* α-cristobalite SiO$_{2}$ cut along the (101) plane and hydroxylated to 4.9 Q³ Si–OH groups per nm², etch step (*NH)(*O)2SiF + HF(g) + NH3(g) → (*NH)(*O)SiF2 + *OH + NH3(g) (HF breaking the Si-O back bond, with NH3 as the proton's relay; NH in place of one of the site's O neighbours), A$_{cell}$ = 1.63 nm²: HSE06-D3(BJ)//r2SCAN+rVV10 (remark: not checked against measurements; a lower adsorbed state, with the proton already passed, may exist) energy change on co-adsorbing the two unreacted molecules (negative means bound) -1.42 eV